Calculated properties

| Crystal | Space group | System | Theory | Remark | Result |
|---|---|---|---|---|---|
| Zr2TiNi9 | P4/mmm | neutral Zr-on-Ni antisite (site 3 of 4), 48-atom cell | r2SCAN meta-GGA | doubtful: the average over energy may be far from the value at the Fermi level itself, and can even change the other way | electronic density of states near the Fermi level (within about 0.4 eV) 0.319 states/eV per atom |
| MnCo2 | Fd-3m | Fe substituting for Mn, 1 in 8 | r2SCAN meta-GGA | - | electronic density of states near the Fermi level (within about 0.4 eV) 0.762 states/eV per atom; electron spin polarization in an energy window around E_F -64.59 %; total spin magnetic moment of the cell 57.1 Bohr magnetons; highest spin moment of any atom 3.702 Bohr magnetons |
| W5Mo7 | P2/m | - | HSE12s | - | electronic density of states near the Fermi level (within about 0.4 eV) 0.415 states/eV per atom |
| Cu3Ni | C2/m | neutral Cu vacancy defect (Vac_Cu) (site 1 of 3), 32-atom cell | HSE06 hybrid DFT | - | electronic density of states near the Fermi level (within about 0.4 eV) 0.245 states/eV per atom |
| NbS6Sn2 | - | neutral Sn vacancy defect (Vac_Sn) in a sheet, 36-atom cell | HSE06 hybrid DFT | - | electronic density of states near the Fermi level (within about 0.4 eV) 0.128 states/eV per atom |
| GaSb3Zr2 | P-4m2 | neutral antisite Zr on the Sb sublattice (Zr_Sb) (9-fold site), 24-atom cell | GGA-PBEsol | - | electronic density of states near the Fermi level (within about 0.4 eV) 0.546 states/eV per atom |
| SrCu4As2 | P42/mnm | - | HISS | - | electronic density of states near the Fermi level (within about 0.4 eV) 0.116 states/eV per atom |
| CaPt2 | P6_3/mmc | - | r²SCAN+SOC | - | electronic density of states near the Fermi level (within about 0.4 eV) 0.537 states/eV per atom |
| AsS2Sc4Si | P2/m | substitutional Sn impurity at the As site (Sn_As), 1 in 4 | r²SCAN+SOC | doubtful: the average over energy may be far from the value at the Fermi level itself, and can even change the other way | electronic density of states near the Fermi level (within about 0.4 eV) 0.256 states/eV per atom |
| In7Sn2 | P-31m | substitutional Si impurity at the Sn site (Si_Sn), 1 in 6 | r2SCAN meta-GGA | - | electronic density of states near the Fermi level (within about 0.4 eV) 0.453 states/eV per atom |
| ordered Sr0.5Ca0.5Ir2In2 | Cmmm | - | v2-sregTM | - | electronic density of states near the Fermi level (within about 0.4 eV) 0.487 states/eV per atom |
| Sc6RuTeSe | P-6 | - | WC | - | electronic density of states near the Fermi level (within about 0.4 eV) 0.999 states/eV per atom |
| CoH3Lu | Cmcm | neutral Co vacancy defect (Vac_Co), 30-atom cell | r²SCAN+rVV10 | - | electronic density of states near the Fermi level (within about 0.4 eV) 0.171 states/eV per atom; electron spin polarization in an energy window around E_F 34.23 %; total spin magnetic moment of the cell 5.048 Bohr magnetons; highest spin moment of any atom 1.194 Bohr magnetons |
| C5TaTi5 | P-1 | neutral antisite Ta on the Ti sublattice (Ta_Ti) (site 2 of 3), 33-atom cell | r²SCAN+rVV10+SOC | doubtful: the average over energy may be far from the value at the Fermi level itself, and can even change the other way | electronic density of states near the Fermi level (within about 0.4 eV) 0.348 states/eV per atom |
| Mn4NbZr | F-43m | neutral Nb vacancy defect (Vac_Nb), 24-atom cell | r²SCAN+rVV10 | - | electronic density of states near the Fermi level (within about 0.4 eV) 0.904 states/eV per atom; electron spin polarization in an energy window around E_F 5.91 %; total spin magnetic moment of the cell 27.33 Bohr magnetons; highest spin moment of any atom 2.499 Bohr magnetons |
| I2PdSe | P2_1/m | - | rev-vdW-DF2 | - | electronic density of states near the Fermi level (within about 0.4 eV) 0.310 states/eV per atom |